DFT results

With PBEsol, we obtain for the fluorite-type CoSi2 (110) surface (7.6 Å film) a WF of 5.02 eV. As measured, CoSi2 (Fm-3m) has a work function of 4.62 eV (polycrystal).
Calculations on the NiCuAl2 (110) surface in P4/mmm, #123 (4.1 Å film) with revPBE yield a WF of 4.58 eV.
Calculations on the Hf2ZrC3 (10-10) surface in P-3m1, #164 (8.5 Å film) with PBEsol yield a WF of 3.91 eV.
With LDA, we obtain for the (10-10) surface of WMo2 in P-3m1 (3.8 Å film) a WF of 4.06 eV.
With WC, we obtain for a neutral Ti vacancy in a sheet of SnMgTiTe4 (28-atom cell) (remark: doubtful) a WF of 5.05 eV.
With LDA, we obtain for a sheet of MnBiInTe4 in R3m, #160 (1 layer) (remark: doubtful) a WF of 5.16 eV.
Calculations on a sheet of ordered Hf0.5Ti0.5SeTe in P2/m, #10 (1 layer) with PBE yield a WF of 5.00 eV.
Calculations on the B20 CoSi (001) surface (8.8 Å film) with r²SCAN yield a WF of 4.55 eV. Experiment gives CoSi (P213) a work function of 4.87 eV (polycrystal).
Calculations on the ordered Ga0.5In0.5N (11-20) surface in R-3m, #166 (7.9 Å film) with PBE+D3(BJ) yield a WF of 4.36 eV.
With PBEsol, we obtain for the marcasite-type OsP2 (010) surface (8.8 Å film) (remark: doubtful) a WF of 5.23 eV.
With PBE, we obtain for the B1 CdSe (001) surface (11.5 Å film) a WF of 5.15 eV.
Calculations on Hf substituting for Ti in a sheet of TiSe2 (25% Hf) with RPBE+SOC yield a WF of 5.23 eV.
With PBEsol, we obtain for a sheet of TaAsBr in R3m, #160 (3 layers) (remark: doubtful) a WF of 3.81 eV.
Calculations on a sheet of W3ReS6Se2 in Cm (1 layer) with PBE+D3(BJ) (remark: doubtful) yield a WF of 4.03 eV.
Calculations on a sheet of ordered W0.75Mo0.25S0.25Te1.75 in Pm, #6 (1 layer) with PBE+D3(BJ) (remark: doubtful) yield a WF of 4.39 eV.
With r²SCAN, we obtain for the (100) surface of CaPd2Si2 in I4/mmm (8.3 Å film) a WF of 4.17 eV.
With vdW-DF, we obtain for the MnCo3 (110) surface in Pmmm, #47 (4.0 Å film) (remark: doubtful: the cells may differ in a second way, such as a distortion that only some of them made, so their differences needn't come from the stated change) a WF of 4.17 eV.
Calculations on the MnFeCoNi (110) surface in Pmm2, #25 (4.0 Å film) with r2SCAN+rVV10 yield a WF of 4.53 eV.
With PBEsol+U, we obtain for a sheet of CuSnO2 in P4mm, #99 (2 layers) (remark: doubtful) a WF of 5.38 eV.
With PBE, we obtain for the (001) surface of Ta2VC3 in Immm (9.2 Å film) a WF of 4.01 eV.
With RPBE, we obtain for the CoCu (10-10) surface in P-3m1, #164 (4.4 Å film) a WF of 4.48 eV.
Calculations on the (0001) surface of Cu2ZrP2 in P-3m1 (6.1 Å film) with PBEsol yield a WF of 4.39 eV.
Calculations on the (001) surface of B20 NiSi in P213 (9.0 Å film) with PBE yield a WF of 4.71 eV. Measurements on NiSi (Pnma) find a work function of 4.84 eV.
Calculations on the CrCo2 (100) surface in I4/mmm, #139 (9.8 Å film) with PBEsol (remark: doubtful) yield a WF of 4.50 eV.